Calculated properties

Q: What does r²SCAN give for Sr2RhIrIn4 (Amm2)?
A: The enthalpy of formation is -0.6 eV atom⁻¹.

Task: estimate the r²SCAN+rVV10 result for C8H24FeGe4N2S10 (I-4).
Answer: enthalpy of formation -0.3 eV atom⁻¹

Task: estimate the r²SCAN result for Ti8MoGa2 (Immm).
Answer: enthalpy of formation -0.2 eV atom⁻¹

Q: What does r²SCAN give for ZnIn2Ga6 (P2/m)?
A: The enthalpy of formation is 0.1 eV atom⁻¹.

Q: What does r²SCAN give for HfNbAu6 (C2/m)?
A: The enthalpy of formation is -0.2 eV atom⁻¹.

Q: What does r²SCAN+rVV10 give for C14H16O2 (P21)?
A: The enthalpy of formation is -0.2 eV atom⁻¹.

Q: What does r²SCAN give for ZrNbAs (Pnma)?
A: The enthalpy of formation is -1.0 eV atom⁻¹.

Task: estimate the r²SCAN+U result for MnIn2SnO6 (R3).
Answer: enthalpy of formation -1.9 eV atom⁻¹

Q: What does r²SCAN+rVV10 give for Au3Ga2Te4 (C2/c)?
A: The enthalpy of formation is -0.1 eV atom⁻¹.

Task: estimate the r²SCAN+U result for NaVO(AsO4) (P21/c).
Answer: enthalpy of formation -2.1 eV atom⁻¹

Q: What does r²SCAN give for PbCr3S5 (C2/m)?
A: The enthalpy of formation is -0.9 eV atom⁻¹.

Q: What does r²SCAN+U give for AgNi2IO6 (R3)?
A: The enthalpy of formation is -0.7 eV atom⁻¹.

Task: estimate the r²SCAN+rVV10 result for Rb2Hg3Sn2S8 (P21/c).
Answer: enthalpy of formation -0.7 eV atom⁻¹

Q: What does r²SCAN give for La4O4Te3 (Amm2)?
A: The enthalpy of formation is -2.9 eV atom⁻¹.

Q: What does r²SCAN give for SrMgSn (P4/nmm)?
A: The enthalpy of formation is -0.7 eV atom⁻¹.

Q: What does r²SCAN+rVV10 give for ZrSnSe3 (C2/m)?
A: The enthalpy of formation is -1.1 eV atom⁻¹.

Task: estimate the r²SCAN result for CaIrZn3 (P4/nmm).
Answer: enthalpy of formation -0.4 eV atom⁻¹

Task: estimate the r²SCAN+rVV10 result for C20H18Br2O4 (P-1).
Answer: enthalpy of formation -0.2 eV atom⁻¹

Task: estimate the r²SCAN+rVV10 result for C17H11BrN2 (P-1).
Answer: enthalpy of formation 0.0 eV atom⁻¹

Task: estimate the r²SCAN+rVV10 result for RbAgSe (P-6m2).
Answer: enthalpy of formation -0.8 eV atom⁻¹

Q: What does r²SCAN+rVV10 give for Hg3SbBr (R-3c)?
A: The enthalpy of formation is -0.1 eV atom⁻¹.

Task: estimate the r²SCAN result for SiO2 (P1).
Answer: enthalpy of formation -3.0 eV atom⁻¹
Experiment gives SiO2 (low-temperature quartz, P3121) a formation enthalpy of -911.5 kJ/mol, or -3.149 eV/atom (298 K).

Task: estimate the r²SCAN result for Ba4AuIn2 (I4/mmm).
Answer: enthalpy of formation -0.5 eV atom⁻¹

Q: What does r²SCAN give for Hf3Rh (P4/mmm)?
A: The enthalpy of formation is -0.5 eV atom⁻¹.

Q: What does r²SCAN+rVV10 give for RbNdTeSe (R3m)?
A: The enthalpy of formation is -1.8 eV atom⁻¹.

Q: What does r²SCAN give for Cd2Pd3O8 (R-3m)?
A: The enthalpy of formation is -0.8 eV atom⁻¹.

Q: What does r²SCAN+rVV10 give for MnPS4 (P-1)?
A: The enthalpy of formation is -0.5 eV atom⁻¹.

Q: What does r²SCAN give for Ni2InGa5 (Immm)?
A: The enthalpy of formation is -0.2 eV atom⁻¹.

Q: What does r²SCAN give for Zr3Ru4Zn (P4/mmm)?
A: The enthalpy of formation is -0.6 eV atom⁻¹.

Q: What does r²SCAN give for Sr2Rh4InAs3 (P-4m2)?
A: The enthalpy of formation is -0.8 eV atom⁻¹.

Task: estimate the r²SCAN result for Ca3La2Sn4 (P21/c).
Answer: enthalpy of formation -0.9 eV atom⁻¹

Task: estimate the r²SCAN result for Y2NiPt3Ge4 (P-4m2).
Answer: enthalpy of formation -0.9 eV atom⁻¹